DFT results

Calculations on substitutional B on the Si site neighboring an O-on-N antisite defect (B<sub>Si</sub>–O<sub>N</sub>) in sinoite (Si<sub>2</sub>N<sub>2</sub>O) (charge +1, spin 1/2, about C1 symmetry, nucleus: N with 3 Si at 1.70 to 1.75 Å, 2.72 Å from the atom with the most spin) with HSE06 hybrid DFT yield a principal ¹⁴N hyperfine value (smallest in size) of 2.12 MHz, a principal ¹⁴N hyperfine value (middle in size) of 2.24 MHz, a principal ¹⁴N hyperfine value (largest in size) of 10.9 MHz and a core-polarization part of the isotropic ¹⁴N hyperfine coupling of -2.74 MHz.

With r2SCAN meta-GGA, we obtain for an O atom (bonded to 2 Ga and 1 Zn; 2.95 Å from the defect) at an O vacancy holding two H (charge 0; as two H on metals; the missing O was bonded to 1 Ga and 2 Zn; nearest metals Ga at 1.8 Å, Zn at 2.0 Å, Zn at 2.1 Å, Zn at 2.8 Å and Zn at 3.7 Å) in amorphous Ga-Zn-O with Ga:Zn = 1:1 (remark: such values missed their lab check; a learned potential made the glass; the sign means little, as η is near 1) a quadrupole coupling C_Q of ¹⁷O of 5.19 MHz and a field-gradient asymmetry η of 0.91.

With r2SCAN+rVV10, we obtain for wurtzite GaN with Cr on 16.7% of the cation sites (stress-free, one quasi-random Ga40Cr8N48 cell) an effective coordination number of Ga of 4.0, a mean bond length of Ga of 1.945 Å, an effective coordination number of Cr of 4.0, a mean bond length of Cr of 1.957 Å, an effective coordination number of N of 4.0 and a mean bond length of N of 1.947 Å.

Calculations on B on Ga's site next to Li on Ga's site in wurtzite GaN in P63mc (net spin 1 μB at charge +1 and 0 μB at charge 0, in a metastable form at charge 0) with HSE06 hybrid DFT (remark: the same atoms are lower as another defect; such values missed their lab check) yield an emission width at 0 K (electron capture at charge +1) of 0.40 eV.

Calculations on a two-layer H-WTe<sub>2</sub> slab in parallel orientation shearing from AbA-BcB to AbA-CaC stacking order (sites lettered from the bottom, anions in capitals) with rev-vdW-DF2 (remark: not checked against measurements; sensitive to the choice of valence shells) yield an energy of a shear domain wall (Frenkel-Kontorova model) of 0.954 eV/nm, an energy of a tensile domain wall (Frenkel-Kontorova model) of 1.476 eV/nm and a width of a tensile domain wall (Frenkel-Kontorova model) of 5.53 nm.

With HSE06 hybrid DFT, we obtain for substitutional Al on the Ge site neighboring substitutional P on the Ge site (Al<sub>Ge</sub>–P<sub>Ge</sub>) in α-quartz GeO<sub>2</sub> in P3<sub>1</sub>21 (charge +1, spin 1/2, about C1 symmetry, nucleus: Ge with 4 O at 1.72 to 1.75 Å, 3.48 Å from the atom with the most spin) (remark: HSE06, which gave the structure, may spread the hole too far; the isotropic part lacks core polarization) a principal ⁷³Ge hyperfine value (smallest in size) of 1.17 MHz, a principal ⁷³Ge hyperfine value (middle in size) of 1.33 MHz and a principal ⁷³Ge hyperfine value (largest in size) of 1.37 MHz.

With r2SCAN on HSE06 geometries, we obtain for substitutional C on the O site neighboring substitutional Ga on the Al site (C<sub>O</sub>–Ga<sub>Al</sub>) in α-Al<sub>2</sub>O<sub>3</sub> in R-3c (charge -1, spin 1/2, about C1 symmetry, nucleus: O with 4 Al at 1.86 to 1.94 Å, 2.87 Å from the atom with the most spin) (remark: in a test radical the isotropic part was over 25% off the all-electron value) an isotropic ¹⁷O hyperfine coupling a of -9.72 MHz and an axial ¹⁷O hyperfine coupling b (A∥ = a + 2b) of -2.72 MHz.

With HSE06-D3(BJ)//r2SCAN+rVV10 with a ωB97M-V cluster correction, we obtain for the reaction O-Si(SiCl3)Cl2* + H2O → O-SiCl2(OH)* + SiHCl3 (co-reactant's ligand exchange; following O-H* + Si2Cl6 → O-Si(SiCl3)Cl2* + HCl; the grafted Si is bonded to one O of the surface; SiCl3 = trichlorosilyl) on α-cristobalite SiO2(101) with 4.9 single silanols per nm² (1.63 nm² cell) (remark: not checked against measurements) an adsorption energy before reaction (negative if bound) of -0.68 eV.